Within rev-vdW-DF2, H substituting for O (site 1 of 5) in SnWO5 [Pmma] (10% H) (remark: doubtful) is found to have a c-axis lattice parameter of 15.15 angstrom and an atomic volume change ΔΩ/Ω0 of 2.798 %.
Within vdW-DF-cx, a neutral Ga-on-In antisite (site 3 of 3) in InGaAs2 [Amm2] (32-atom cell, from the pure elements) (remark: doubtful: it includes the strain energy of another functional's geometry) is found to have a defect formation enthalpy ΔHf of -0.32 eV.
Within r2SCAN, the (11-20) surface of SrZn2N2 [P-3m1] (3.6 Å film) is found to have a valence band maximum below the vacuum level of 3.12 eV.
The (001) surface of rock-salt YAs [Fm-3m] (14.6 Å film) was studied in PBE, where its E_surf equals 0.65 J/m^2.
The (010) surface of LiPbOI [C2/m] (4.1 Å film) was studied in HSE06@PBE, where its valence band maximum below the vacuum level equals 6.02 eV.
The (010) facet of CoNiCu [Imm2, #44] (8.8 Å film) was studied in EAM (force field), where its E_surf equals 1.82 J/m^2.
Within LDA, neutral aluminum on the arsenic site (AlAs) (site 1 of 5) in Ga4Al4P3As5 [Pm, #6] (32-atom cell, from the pure elements) (remark: doubtful: it includes the strain energy of another functional's geometry) is found to have a defect formation enthalpy ΔHf of 3.07 eV.
Antimony incorporated on the silicon sublattice (SbSi) (6-fold site) in IrPtSi2 [P2_1/m, #11] (1 in 16) was studied in r2SCAN, where its substitutional energy equals 1.70 eV.
Within PBE, neutral aluminum on the copper site (AlCu) (next to 8 Cu) in D03 Cu3Al (32-atom cell) is found to have a DOS within ~0.4 eV of EF of 0.275 states/eV per atom.
The (11-20) facet of ordered Ga0.5In0.5Sb [P3m1, #156] (4.4 Å film) was studied in LDA, where its valence band maximum below the vacuum level equals 5.25 eV.
Within LDA, chlorine incorporated on the sulfur sublattice (ClS) in pyrite-type NiS2 [Pa-3, #205] (1 in 16) is found to have a DOS within ~0.4 eV of EF of 0.685 states/eV per atom.
The (010) surface of Li2CuO2 [Immm] (5.5 Å film) was studied in PBEsol, where its WF equals 3.29 eV.
Within PBEsol, the (110) facet of B2 TiZn [Pm-3m, #221] (10.9 Å film) is found to have an E_surf of 2.13 J/m^2.
Within r²SCAN+rVV10, Hf12As2S19Se3 [P1, #1] (far pair) (remark: doubtful: it includes the strain energy of another functional's geometry) is found to have a pair binding energy (negative = bound) of -0.110 eV.
Selenium incorporated on the phosphorus sublattice (SeP) in TiPI [P3m1, #156] (1 in 9) was studied in PBE+D3(BJ), where its total spin moment per cell equals 1 Bohr magnetons and its largest local magnetic moment (spin contribution) equals 0.117 Bohr magnetons.
Neutral sulfur on the platinum site (SPt) (next to 6 S) in PtSTe [P-3m1, #164] (24-atom cell, from the pure elements) was studied in PBE+D3(BJ), where its defect formation enthalpy ΔHf equals 1.61 eV.